Relaxed structures from a DFT study of the gas-phase silylation Cu(acac)2 + SiH2Cl2 → Cu(SiHCl2)(acac) + Hacac; Hacac: acetylacetone (enol), acac: acetylacetonate

They can include metastable forms and fragments. Learned potentials proposed many of the starting structures.

A free molecule (5 C, 2 Cl, 1 Cu, 8 H, 2 O and 1 Si atoms, doublet), relaxed in ωB97X-D3(BJ):
19
pbc="F F F"
Cu 0.024 -0.246 -1.766
C -2.473 1.964 0.752
H -3.428 1.506 0.452
H -2.401 2.933 0.234
H -2.468 2.127 1.837
C -1.342 1.08 0.291
O -1.3 0.858 -0.963
C -0.432 0.568 1.236
H -0.593 0.84 2.28
C 0.67 -0.259 0.956
C 1.555 -0.721 2.089
H 2.587 -0.395 1.89
H 1.559 -1.822 2.109
H 1.228 -0.336 3.063
O 1.028 -0.684 -0.195
Cl 0.952 -1.018 -5.165
Si 1.291 -1.496 -3.183
H 2.758 -1.42 -2.989
Cl 0.783 -3.479 -2.928

The reactants' complex (10 C, 2 Cl, 1 Cu, 16 H, 4 O and 1 Si atoms, doublet), relaxed in ωB97X-D3(BJ):
34
pbc="F F F"
Cu 0.161 -0.441 -0.308
C 1.671 -1.189 3.556
H 2.744 -1.122 3.324
H 1.367 -0.22 3.981
H 1.502 -1.98 4.299
C 0.903 -1.421 2.276
O 1.106 -0.554 1.367
C 0.048 -2.528 2.167
H -0.036 -3.2 3.022
C -0.672 -2.843 1.001
C -1.519 -4.092 0.961
H -1.484 -4.656 1.903
H -1.172 -4.732 0.136
H -2.56 -3.81 0.739
O -0.679 -2.156 -0.067
C -1.259 0.301 -4.22
H -2.333 0.194 -4.002
H -0.919 -0.65 -4.658
H -1.111 1.115 -4.942
C -0.523 0.534 -2.922
O -0.641 -0.388 -2.063
C 0.225 1.718 -2.751
H 0.268 2.423 -3.581
C 0.92 2.034 -1.578
C 1.722 3.311 -1.504
H 1.384 3.905 -0.642
H 1.64 3.914 -2.418
H 2.778 3.054 -1.327
O 0.948 1.319 -0.52
Cl -1.961 0.896 1.152
Si -0.737 2.458 1.676
H -0.672 3.402 0.551
H 0.549 1.957 2.168
Cl -1.656 3.445 3.224
